Simulation summary

MgSn3PbSe5 [Cm], +1% uniaxial strain along [001] by hybrid DFT (HSE06) -> cell volume per atom 26.7 Å3/atom
La2 Pt3 Rh1 Sn4 [#115], at 2 GPa by BLYP -> cell volume per atom 24.0 Å3/atom